one Cl atom on free-standing pristine monolayer 1H-WS2 by r2SCAN+rVV10 (remark: the atom probably desorbs more easily than it passes) → zero-point correction to the barrier to pass through the sheet from where it lands 0.05 eV
unsupported defect-free monolayer hexagonal BN carrying a single sulfur atom by r2SCAN+rVV10 (remark: bonds of the sheet break open; the atom probably desorbs more easily than it passes) → zero-point correction to the barrier to pass through the sheet from where it lands 0.02 eV
single N atom interacting with a perfect free-standing monolayer of 1H-MoS₂ by r2SCAN+rVV10 (remark: bonds of the sheet break open; a trap on the path costs more to leave; the atom probably desorbs more easily than it passes) → zero-point correction to the barrier to pass through the sheet from where it lands 0.02 eV
one N atom + pristine monolayer graphene (free-standing) by r2SCAN+rVV10 (remark: bonds of the sheet break open; the atom probably desorbs more easily than it passes) → zero-point correction to the barrier to pass through the sheet from where it lands 0.01 eV
one H atom on free-standing monolayer h-BN with a divacancy by r2SCAN+rVV10 (remark: only between two bound sites, not for getting free; leaving the opening costs more) → zero-point correction to the barrier to pass through the sheet from where it lands -0.04 eV
single O atom on a freestanding h-BN monolayer with one N vacancy, the relaxed defect's two sides differ, and one is called the upper by r2SCAN+rVV10 (remark: only between two bound sites, not for getting free; leaving the opening costs more) → zero-point correction to the barrier to pass through the sheet from where it lands (from above) -0.02 eV
single C atom on a freestanding h-BN monolayer with one B vacancy by r2SCAN+rVV10 (remark: only between two bound sites, not for getting free) → zero-point correction to the barrier to pass through the sheet from where it lands -0.02 eV
single F atom interacting with a perfect free-standing monolayer of 1H-WS₂ by r2SCAN+rVV10 (remark: the atom probably desorbs more easily than it passes) → zero-point correction to the barrier to pass through the sheet from where it lands 0.02 eV